According to DFT (PBE), a neutral Sn interstitial in Cs2SnI6 in Fm-3m (36-atom cell, from the pure elements) has a ΔE$_{f}$ of -0.69 eV.
At the MACE-MPA-0 (machine-learned potential) level, a neutral P vacancy in AlGaPSb in P3m1 (36-atom cell, from the pure elements) shows a ΔE$_{f}$ of 2.18 eV.
According to optB88-vdW, neutral H in an interstitial position in NbSe$_{2}$ (niobium(IV) selenide) in P6$_{3}$/mmc (24-atom cell, Nb-rich) (remark: doubtful: it includes the strain energy of another functional's geometry) has a ΔE$_{f}$ of -0.54 eV.
At the DFT (PBE) level, neutral antisite Sc on the Mg sublattice in ScMgB$_{4}$ in Pmmm (24-atom cell, from the pure elements) (remark: doubtful: it includes the strain energy of another functional's geometry) shows a ΔE$_{f}$ of -1.88 eV.
At the DFT (PBEsol) level, a neutral N vacancy (site 1 of 2) in In4N2PSb in P1 (32-atom cell, from the pure elements) shows a ΔE$_{f}$ of -1.33 eV.
At the PET-MAD-S 1.6 (machine-learned potential) level, a neutral S vacancy in lautite (CuAsS) (24-atom cell, from the pure elements) shows a ΔE$_{f}$ of 2.10 eV.
According to revPBE+D3(BJ), neutral antisite Cd on the Te sublattice in CdTe (cadmium(II) telluride) in P3m1 (36-atom cell, Cd-rich) (remark: doubtful: it includes the strain energy of another functional's geometry) has a ΔE$_{f}$ of 2.63 eV.
At the DFT (PBEsol) level, a neutral Cu vacancy in sulvanite-type copper tantalum selenide in P$\bar{4}$3m (32-atom cell, from the pure elements) shows a ΔE$_{f}$ of 1.10 eV.
At the DFT (PBE) level, neutral H in an interstitial position in TiHfMg$_{4}$O$_{8}$ in C2/m (28-atom cell, from the pure elements) (remark: doubtful: it includes the strain energy of another functional's geometry) shows a ΔE$_{f}$ of 1.19 eV.
According to DFT (PBE), neutral H in an interstitial position in hcp titanium (under +2.4% of biaxial strain in the (0001) plane, 36-atom cell, from the pure elements) has a ΔE$_{f}$ of -0.45 eV.
According to SevenNet-l3i5 (machine-learned potential), a neutral O vacancy (site 3 of 3) in SiO$_{2}$ (silicon(IV) oxide) in C222$_{1}$ (36-atom cell, Si-rich) has a ΔE$_{f}$ of 1.00 eV.
According to PET-OMAD-S (machine-learned potential), a neutral Cu vacancy in TlCu$_{2}$Te$_{2}$ in I4/mmm (25-atom cell, from the pure elements) has a ΔE$_{f}$ of 0.54 eV.
At the optB88-vdW level, a neutral Se vacancy in PdSe$_{2}$ (palladium diselenide) in Pbca (24-atom cell, Se-rich) (remark: doubtful: it includes the strain energy of another functional's geometry) shows a ΔE$_{f}$ of 0.84 eV.
According to MACE-MPA-0 (machine-learned potential), a neutral P vacancy (site 1 of 2) in Al$_{5}$P$_{3}$Sb$_{2}$ in I$\bar{4}$m2 (30-atom cell, from the pure elements) has a ΔE$_{f}$ of 3.56 eV.
At the DFT (PBE) level, neutral O in an interstitial position in ZnPtY$_{2}$ in P4/mmm (32-atom cell, from the pure elements) shows a ΔE$_{f}$ of -4.02 eV.
According to DFT (PBE), a neutral Si vacancy in hexagonal lutetium disilicide (36-atom cell, Si-rich) has a ΔE$_{f}$ of -0.78 eV.